| formula | symmetry | system | functional | remark | result | lab value |
|---|---|---|---|---|---|---|
| monoclinic TaGa$_2$Ge$_2$ | C2, monoclinic | - | r²SCAN | - | energy of formation -0.06 eV/atom | - |
| monoclinic FeScRuO$_5$ | P2$_1$/c, monoclinic | - | r2SCAN+U | - | density 4.25 g/cm³; energy above competing phases 158 meV/atom | - |
| CsTlO2 | Fdd2 | - | r²SCAN | - | density 7.11 g/cm³; cohesive energy 3.19 eV/atom | - |
| monoclinic ZnGaSnSb$_3$ | P2$_1$, monoclinic | - | r2SCAN+rVV10 | - | volume 30.1 Å³/atom | - |
| hexagonal Zr$_2$Nb$_5$WFe$_{11}$ | P$\bar{6}$m2, hexagonal | (10$\bar{1}$2) face | r²SCAN | - | surface energy 2.59 J/m2 | - |
| Mn2VS4 | Cm | - | r2SCAN+rVV10 | - | theoretical band gap 0.00 eV | - |
| orthorhombic CoPtGa$_2$O$_6$ | I2$_1$2$_1$2$_1$, orthorhombic | - | r2SCAN+U | - | energy of formation -1.50 eV/atom | - |
| FeWN2 | P63/mmc | - | r²SCAN | - | energy of formation -0.33 eV/atom | - |
| orthorhombic SZO | Imma, orthorhombic | (101) face | r²SCAN | - | surface energy 1.23 J/m2 | - |
| V2CoRuAs2 | P21/m | - | r²SCAN | - | density 8.27 g/cm³; energy above competing phases 26 meV/atom; cohesive energy 4.79 eV/atom | - |
| rhombohedral Mn$_2$GaC | R$\bar{3}$m, rhombohedral | - | r²SCAN | - | energy of formation -0.14 eV/atom | - |
| Ga2O3 | C2/c | - | r²SCAN | - | energy of formation -2.08 eV/atom | Ga2O3 (C2/m): formation enthalpy = -1089 kJ/mol, or -2.257 eV/atom (298.15 K) |
| PdTi4N3 | P63/mmc | - | r²SCAN | - | bulk modulus 234 GPa | - |
| rhombohedral Pb$_4$S$_3$F$_2$ | R$\bar{3}$m, rhombohedral | - | r2SCAN+rVV10 | - | density 7.47 g/cm³; energy above competing phases 128 meV/atom; cohesive energy 3.78 eV/atom; states at Fermi level 0.01 per eV per atom | - |
| MgTaN2 | Ama2 | - | r²SCAN | - | energy of formation -1.36 eV/atom | - |
| tetragonal Zr$_2$GeO$_2$ | I4/mmm, tetragonal | - | r²SCAN | - | energy of formation -2.40 eV/atom | - |
| rhombohedral Bi$_2$CuGaO$_6$ | R3, rhombohedral | - | HSE06 | - | largest atomic moment 1.08 μB; magnetisation 0.00 T; lead of parallel spins over the best other order -11.9 meV per magnetic atom | - |
| Dy2MgS4 | Cmc21 | - | PBEsol | 4f levels left out | theoretical least direct gap 1.56 eV | - |
| tetragonal SrSiN$_2$ | I$\bar{4}$2d, tetragonal | - | the RPA on formation and cohesion (on r2SCAN's orbitals) | - | formation energy by the RPA -1.26 eV per atom; cohesive energy by the RPA 5.14 eV per atom | - |
| SmGdCrNiSi4 | Pmmn | (112) surface | r²SCAN | - | surface energy 1.47 J/m2 | - |
| monoclinic MoSe | C2/m, monoclinic | - | r2SCAN+rVV10 | - | net moment 0.00 μB/atom | - |
| tetragonal Bi$_2$Mn$_2$O$_3$Se$_2$ | I4/mmm, tetragonal | - | HSE06 | - | volume 17.2 Å³/atom | - |
| tetragonal GeSi$_2$Se$_6$ | I$\bar{4}$2d, tetragonal | - | r2SCAN+rVV10 | - | density 4.27 g/cm³; energy above competing phases 1 meV/atom; cohesive energy 3.76 eV/atom | - |
| monoclinic ZnGaSe$_2$ | Pm, monoclinic | - | r2SCAN+rVV10 | - | density 5.15 g/cm³; energy above competing phases 24 meV/atom; cohesive energy 3.26 eV/atom | - |
| cubic cesium auride | P2$_1$3, cubic | - | HSE06 | - | theoretical band gap 2.61 eV | CsAu (CsCl type, Pm-3m): optical gap = 2.6 eV (298 K) |
| orthorhombic RhOSe | Pnma, orthorhombic | - | r2SCAN+rVV10 | - | energy of formation -0.70 eV/atom | - |
| trigonal MoAgAsS | P3m1, trigonal | - | AFQMC on cohesion (with the RPA's size correction) | - | cohesive energy by AFQMC 4.35 eV per atom; share of the cohesive energy that comes from correlation 81 % | - |
| orthorhombic Ni$_3$BeP$_2$ | Pmc2$_1$, orthorhombic | - | a learned potential, on a structure that the potential relaxed and DFT didn't | - | volume by a learned potential, on a structure that it relaxed and DFT didn't 10.86 Å³ per atom; formation energy by a learned potential, on a structure that it relaxed and DFT didn't -0.354 eV per atom; energy above rivals by a learned potential, on a structure that it relaxed and DFT didn't 141 meV per atom | - |
| BeB2O4 | I-42d | - | G0W0 with the Bethe-Salpeter equation (from r2SCAN) | - | energy of the lowest direct exciton by G0W0 and the Bethe-Salpeter equation 10.16 eV; theoretical binding energy of the exciton that the optical gap counts 1.14 eV | - |
| SrVO3 | P63/mmc | - | r²SCAN | - | energy of formation -2.98 eV/atom | - |
| tetragonal TaMoMn$_4$Al$_2$ | P4/mmm, tetragonal | - | r²SCAN | - | net moment 1.29 μB/atom | - |
| tetragonal LiCdCo$_2$Mn$_4$S$_8$ | P$\bar{4}$2m, tetragonal | - | r²SCAN | - | volume 20.6 Å³/atom | - |